When WMoIrCoCu4 (space group Amm2) (+0.5% biaxial strain in the (001) plane) is calculated with PET-OMat-S (machine-learned potential), the volume is 13.2 Å³ per atom.

We ran GFN1-xTB (tight binding) on As5Ga4In (space group Imm2) ((001) biaxial strain, ε = +1%) and found that its volume is 24.4 Å³ per atom.